Q: What does EAM (force field) give for ZrAu₃ (No. 194)?
A: The elastic constant C44 is 16.27 GPa, the Poisson's ratio (Hill) is 0.435, the longitudinal sound speed in the polycrystalline material is 3.320 km/s, the shear sound speed (polycrystalline) is 1.123 km/s and the Debye temperature derived from elastic moduli is 142.0 K.